Simulation summary

cubic gallium(III) phosphide, Tc at the Ga position, net spin 0 μB at charge 0 and 1 μB at charge -1 / DFT-HSE06 (remark: such values missed their lab check) / luminescence band width at 0 K for capture of an electron by the defect with charge 0 0.14 eV / emission FWHM at 0 K for hole capture in charge state -1 0.15 eV
coherent rutile TiO2/HfO2 multilayer with periodic (001) stacking, 7 and 1 cation planes in turn, stress-free, space group Pmna / r²SCAN+rVV10 (remark: not checked against measurements) / O weight at the valence band maximum (VBM) 0.97 / normalized projection of the CBM onto Ti atoms 0.95
GaN(0001), with three F for every four top Ga atoms, reaction Ga(CH3)2* + F* + CH4(g) → Ga(CH3)3* + HF(g) at a top Ga atom (originally bonded to 3 N and 3 F), surface area of 1.40 nm² per cell / ωB97M-V//r²SCAN+rVV10 (remark: not checked against measurements; a state may be metastable; the polar slab has an unscreened field) / reaction energy of the ligand's uptake 1.74 eV
decomposition of surface-bound SiCl2N(CH3)2 to N(CH3)2* and SiCl2* on Ru/Si-terminated CsCl-type RuSi (110) / r²SCAN+rVV10//rev-vdW-DF2 (remark: the same calculation in rev-vdW-DF2 missed its lab check) / barrier height from the adsorbed reactant to the transition state 1.16 eV
gas-phase electron-impact dissociative ionization Mg(CF3)Cl + e⁻ → Cl⁺ + Mg(CF3) + 2e⁻ / ωB97M-V//ωB97X-D3(BJ) (remark: not checked against measurements) / thermochemical onset at 0 K 17.77 eV
hydroxylated α-Al2O3(0001) (15.3 bridging OH per nm²) with adsorbed POCl3, adsorbed as the whole molecule, 0.73 per square nanometre / ωB97M-V//r²SCAN+rVV10 (remark: not checked against measurements) / adsorption energy (negative if bound) -0.61 eV
bare Cu(111), ordered monolayer of the carboxylic acid C12H25NO2 (R-COOH → RCOO* + ½ H2, R = 11-aminoundecyl), 5.21 molecules per nm², 2 per cell / BEEF-vdW on rev-vdW-DF2 geometries (remark: this kind of calculation missed its lab check; such changes were mostly too negative) / work function shift relative to the uncoated surface -0.47 eV
reaction of the H2F3⁻ anion with Si(OSiH3)2(OH)–OSiH3 (model compound for SiO2) that cleaves the Si–O linkage in water, 3 additional explicit water molecules, 1 M etchant, associative mechanism / LC-ωPBE-D3(BJ)/SMD//B3LYP-D4 (remark: this method missed its lab check; the change with temperature is unreliable) / log10 k (Eyring, per bond, k in s⁻¹, 80 °C, 1 M etchant) 2.9
amorphous mixed oxide of indium, gallium and zinc in the atomic proportions 1:3:2, O atom (bonded to 3 In and 1 Ga at 1.84 to 2.41 Å), no defects, quench #3 / DFT-r2SCAN (remark: such values missed their lab check; a learned potential made the glass) / oxygen-17 quadrupolar coupling C_Q -2.62 MHz / electric-field-gradient (EFG) asymmetry η 0.76
gaseous MoH2Cl3⁺, triplet, rearranged, cation of: trichlorodihydridomolybdenum / PBE0-D3(BJ)//ωB97X-D3(BJ) (remark: the singlet is spin-contaminated, so the true gap is probably about twice this) / E(singlet) − E(triplet) 0.30 eV
magnesium–aluminum neutral-atom pair in isolation, lowest potential curve found, separated-atom asymptote set to zero / scalar-relativistic Hartree-Fock (remark: not checked against measurements) / interaction potential at an internuclear distance of 0.35 Å 1043.1 eV / interaction potential at an internuclear distance of 0.4 Å 755.6 eV / interaction potential at an internuclear distance of 0.45 Å 571.3 eV / interaction potential at an internuclear distance of 0.5 Å 449.9 eV / interaction potential at an internuclear distance of 0.6 Å 285.5 eV / interaction potential at an internuclear distance of 0.7 Å 167.2 eV
the reaction OH* → H* + O* on Rh(211) / optB88-vdW//rev-vdW-DF2 (remark: not checked against measurements) / reaction energy for separately adsorbed reactants and products 0.13 eV